- SiO2(101) (α-cristobalite, single SiOH: 4.9 nm⁻²), C atom (in CHNO; bonded to O and N, and to O of the surface) of reacted HNCO (turned into CH2NO2 (with OH from the slab, on Si)), adsorption density 0.61 nm⁻²: r2SCAN on r2SCAN+rVV10 geometries (remark: other products may be lower) ground-state Bader charge of C 2.13 e, Bader charge on C in the core-hole state, including the charge of the hole 0.76 e, number of electrons gained by the adsorbate on core-hole formation from Bader analysis, which overestimates the charge transfer 0.80